Computed values

hybrid DFT (HSE06) predicts that PdTl₂I₂Cl₄ in C2/m has a calculated direct band gap of 1.18 eV, a calculated E_g^SOC of 1.09 eV and a calculated smallest direct gap including spin–orbit coupling (SOC) of 1.15 eV. r2SCAN+U gives CrNiTeO₆ in P3̄1c a ΔE_f of -1.45 eV atom⁻¹.